When tetragonal strontium hafnate(112) surface is calculated with r2SCAN meta-GGA, the specific surface energy is 1.51 J m-2.

When K3Bi2(PO4)3 [C2/c, No. 15] is calculated with r2SCAN meta-GGA, the formation energy from the elements is -2.26 eV per atom.

When K2Cu2Pt3S8 [C2/m, No. 12] is calculated with r2SCAN meta-GGA, the formation energy from the elements is -0.63 eV per atom.

When Ti13S14 [Pm, No. 6] is calculated with r2SCAN meta-GGA, the volume per atom is 15.5 Å3/atom.

We ran r²SCAN+rVV10 on PbSbTeSeI [R-3m, No. 166] and found that its shear modulus G is 15 GPa and its Young's modulus E is 37 GPa.

We ran r2SCAN meta-GGA on Nb8N9 [I-4m2] and found that its density ρ is 7.96 g/cm³, its signed distance to the hull of all other phases (positive above) is 39 meV/atom, its cohesive energy of the solid is 6.83 eV per atom and its D(E_F) is 0.27 per eV per atom.

We ran r2SCAN meta-GGA on Dy10TiSi9O34(001) surface [Cm, No. 8] (remark: may be polar) and found that its specific surface energy is 1.50 J m-2.

We ran r²SCAN+rVV10 on K3SbH2 [P4mm, No. 99] and found that its computed minimum direct band gap is 1.53 eV.